Computed values

LDA run on cubic trisilicon tetranitride finished: energy relative to the P63/m structure = 18.73 meV/atom
PBEsol run on β-Ge3N4 (P63/m), started as P63 finished: energy relative to the P63/m structure = 0.00 meV/atom
LAK run on hexagonal Si3Sb4 (No. 173) (remark: doubtful: it includes the strain energy of another functional's geometry) finished: energy relative to the P63/m structure = -42.50 meV/atom
r²SCAN run on cubic Ge3As4 (No. 220) finished: energy relative to the P63/m structure = -48.35 meV/atom
r²SCAN+D3(BJ)+SOC run on γ-tritin tetranitride finished: energy relative to the P63/m structure = -158.2 meV/atom